First-principles data

With r²SCAN, we obtain for ZrMnSi2 (space group Immm) a ΔH_f of -0.65 eV/atom. Calculations on CsMn₂P₂ (space group #139) with r²SCAN yield a ΔH_f of -0.68 eV/atom. With HSE06, we obtain for BiAlTeO₆ (space group #149) a ΔH_f of -1.68 eV/atom. Calculations on MgCd2Te3 (space group I-4m2) with r2SCAN+rVV10 yield a ΔH_f of -0.69 eV/atom. Calculations on Sc₅AsS₄ (space group #12) with r²SCAN yield a ΔH_f of -2.01 eV/atom. With PBE0, we obtain for SrTeO₄ (space group #60) a ΔH_f of -1.83 eV/atom. Calculations on SiPN₃ (space group #9) with r²SCAN yield a ΔH_f of -0.81 eV/atom. Calculations on Pd2Sb (space group Cmc21) with r²SCAN yield a ΔH_f of -0.45 eV/atom. With r²SCAN, we obtain for Pt₃₂C (space group #221) (non-spin-polarized) a ΔH_f of 0.06 eV/atom. Calculations on Al2CS (space group R-3m) with r2SCAN+rVV10 yield a ΔH_f of -0.73 eV/atom. With r²SCAN, we obtain for Fe₂Co₂Al₇ (space group #139) a ΔH_f of -0.34 eV/atom. With r2SCAN+rVV10, we obtain for Tl₉HoTe₆ (space group #87) a ΔH_f of -0.57 eV/atom. Calculations on MnBe₃ (space group #123) with r²SCAN yield a ΔH_f of -0.11 eV/atom. Calculations on NaSbTe₂ (space group #166) with r2SCAN+rVV10 yield a ΔH_f of -0.53 eV/atom. With r²SCAN, we obtain for C11b TaNi₂ a ΔH_f of -0.32 eV/atom. With r²SCAN, we obtain for Cu₂ZnSiSeS₃ (space group #8) a ΔH_f of -0.62 eV/atom. Calculations on ThRh2Ge2 (space group I4/mmm) with r²SCAN yield a ΔH_f of -0.92 eV/atom. Calculations on Mo5SiB2 (space group I4/mcm) with r²SCAN yield a ΔH_f of -0.42 eV/atom. With r²SCAN, we obtain for Zr₃InC₂ MAX phase a ΔH_f of -0.92 eV/atom. With GGA-PBEsol, we obtain for Nb3Cu2 (space group I4/mmm) a ΔH_f of 0.04 eV/atom. Calculations on Tl₂O₃ (space group #206) (non-spin-polarized) with r²SCAN yield a ΔH_f of -0.78 eV/atom. Measurements on Tl2O3 (Ia-3) find a formation enthalpy of -394.6 kJ/mol (298.15 K). Calculations on Ca₃Al₂Ge₂ (space group #71) with r²SCAN yield a ΔH_f of -0.61 eV/atom. With r²SCAN, we obtain for palmierite-type Sr₃V₂O₈ a ΔH_f of -3.14 eV/atom. With r²SCAN, we obtain for Er₂Co₃Si₅ (space group #15) a ΔH_f of -0.73 eV/atom. With r2SCAN+rVV10, we obtain for SnTe₃ (space group #123) a ΔH_f of -0.09 eV/atom. With r2SCAN+D4, we obtain for Zr₂PTe₂ (space group #166) a ΔH_f of -1.29 eV/atom. Calculations on Ti₄TaN₄ (space group #87) with r²SCAN yield a ΔH_f of -1.70 eV/atom. With r²SCAN, we obtain for Sc₃Cu₄Ge₄ (space group #71) a ΔH_f of -0.62 eV/atom. With GGA-PBEsol, we obtain for Hf2NbC2 (space group C2/c) a ΔH_f of -0.76 eV/atom. With r²SCAN, we obtain for Ra₃Al₅ (space group #194) a ΔH_f of -0.19 eV/atom. Calculations on SrAg₅ (space group #191) with r²SCAN yield a ΔH_f of -0.18 eV/atom. With r²SCAN, we obtain for ordered AgGaSe₁.₅S₀.₅ (space group #5) a ΔH_f of -0.56 eV/atom.